Calculated properties

We ran r2SCAN on CaCoC₂ (Amm2) and found that its formation energy per atom is -0.12 eV atom⁻¹.
When MgRuPtGa (Pmmm) is calculated with r2SCAN, the first-neighbor distance r(Mg–Pt) is 2.63 angstrom and the first-neighbor distance r(Ru–Ga) is 2.63 angstrom.
We ran r2SCAN on Fr₂Ga₂As₂O₇ (Imm2) and found that its arsenic 4p occupation number per atom is 1.8, its band center ε_4p − E_VBM of occupied As states is -3.51 eV, its oxygen 2p occupation number per atom is 5.0 and its band center ε_2p − E_VBM of occupied O states is -2.59 eV.
We ran r2SCAN+rVV10 shifted to the HSE06 gap on Rb₄US₅ (I4/m) and found that its ordinary refractive index at 589 nm is 2.20 and its n (E ∥ c, λ = 589 nm) is 2.53.
We ran r2SCAN on ScV₆Ga₆ (Immm) and found that its scandium 3d occupation number per atom is 1.9, its occupied Sc 3d band centre relative to EF is -1.60 eV, its vanadium 3d occupation number per atom is 3.9, its occupied V 3d band centre relative to EF is -1.45 eV, its gallium 4s occupation number per atom is 1.2 and its occupied Ga 4s band centre relative to EF is -6.31 eV.
We ran HSE06 on VO(OH) (Pnma) and found that its largest absolute integrated magnetization in any V atomic sphere is 1.53 Bohr magnetons.
We ran r2SCAN+U shifted to the HSE06 gap on Mn₂PaTaO₈ (Imm2) and found that its calculated absorption onset energy minus bandgap is 0.14 eV, its photon energy at which the direct absorption coefficient reaches 10 μm⁻¹ is 2.02 eV, its absorption coefficient at 589 nm from direct transitions is 22 per μm and its ideal solar conversion efficiency of a 0.5 micron thick PV cell without phonon-assisted absorption is 22.3 %.
We ran r2SCAN+U+rVV10 shifted to the HSE06 gap on CdCoCl₄ (C2/m) and found that its static refractive index n(0) is 1.86, its high-frequency relative permittivity is 3.44, its refractive index n (λ = 589 nm) is 1.89, its zero-frequency electronic birefringence Δn(0) is 0.061, its optical birefringence at 589 nm is 0.066 and its Abbe no. is 37.
When Ti4AuAlN2 (P-6m2) is calculated with r2SCAN, the N(EF) including spin-orbit coupling is 0.49 per eV per atom.
We ran r2SCAN on K3NaCd2F9 (P-3m1) and found that its first-neighbor distance r(Cd–F) is 2.12 angstrom, its first-neighbor distance r(Na–F) is 2.19 angstrom and its first-neighbor distance r(K–F) is 2.93 angstrom.
When the 119Sn Mössbauer resonance in SrAuSn (C2/m) is calculated with r2SCAN, the Sn Mössbauer isomer shift with respect to CaSnO₃ or SnO₂ is 2.07 mm/s, the Sn quadrupole splitting is -1.11 mm/s, the tin electric field gradient (Vzz) is 13.3 ×10²¹ V/m² and the asymmetry parameter of the electric field gradient at Sn is 0.13.
We ran r2SCAN on Pd₄Al (P2₁3) (remark: metallic, and in good metals electrons carry most of the heat) and found that its ratio of bulk to shear moduli (K/G) is 3.94, its vl is 4.81 km/s, its sound velocity vT (shear mode) is 2.09 km/s, its vm is 2.36 km/s, its ΘD is 287 K and its glass limit of κ_lat is 0.83 W/m-K.
When Cs₃TaF₈ (P6₃mc) is calculated with r2SCAN shifted to the HSE06 gap, the static refractive index n(0) is 1.52, the high-frequency relative permittivity is 2.30, the refractive index n (λ = 589 nm) is 1.53, the zero-frequency electronic birefringence Δn(0) is 0.007, the optical birefringence at 589 nm is 0.007 and the Abbe no. is 79.
We ran r2SCAN+rVV10 on SrCaSb2As2 (Pm) and found that its As–As nearest-neighbor distance is 2.54 angstrom, its Sb–Sb nearest-neighbor distance is 2.89 angstrom, its first-neighbor distance r(Ca–As) is 3.17 angstrom and its first-neighbor distance r(Sr–As) is 3.25 angstrom.
We ran r2SCAN on filled skutterudite LaOs₄As₁₂ and found that its elastic constant C11 is 281 GPa, its elastic constant C12 is 76.6 GPa and its elastic constant C44 is 83.1 GPa.
When CdC₆O₄Cl₂·3H₂O (C2/c) is calculated with r2SCAN+rVV10 shifted to the HSE06 gap, the refractive index at 589 nm in a direction 23° from the a axis is 1.77, the RI at 589 nm (along b) is 1.97 and the principal refractive index at 589 nm (axis inclined 25° to c) is 2.32.
When La2BiO2 (I4/mmm) is calculated with r2SCAN, the DOS at the Fermi level is 0.15 per eV per atom.
We ran r2SCAN on Y₆ScZn₂ (C2/m) and found that its yttrium 4d occupation number per atom is 2.2, its occupied Y 4d band centre relative to EF is -1.01 eV, its scandium 3d occupation number per atom is 1.8, its occupied Sc 3d band centre relative to EF is -1.00 eV, its zinc 3d occupation number per atom is 9.9 and its occupied Zn 3d band centre relative to EF is -7.09 eV.
We ran r2SCAN on LaAgAl3 (I-4m2) and found that its bulk modulus B0 is 79 GPa.
We ran r2SCAN on Zr₆Ge₂B (P6̄2m) and found that its real permittivity ε′ at 633 nm is -3.6 and its imaginary part of the dielectric function at 633 nm is 26.
When Ni₂AuSe₄ (P1̄) is calculated with r2SCAN, the elastic constant C45 is -2.4 GPa, the elastic constant C46 is 0.0 GPa and the elastic constant C56 is 10.0 GPa.
We ran r2SCAN on pentlandite-type Co₈RuS₈ and found that its elastic constant C11 is 260 GPa, its elastic constant C12 is 56.8 GPa and its elastic constant C44 is 69.4 GPa.
We ran r2SCAN on Pt₃Cu₄ (R3) and found that its ε2 at 3 eV excluding the intraband (Drude) term is 12 and its ε2 at 5 eV excluding the intraband (Drude) term is 5.4.
We ran r2SCAN+rVV10 on SrI₂ (Pbca) and found that its first-neighbor distance r(Sr–I) is 3.27 angstrom.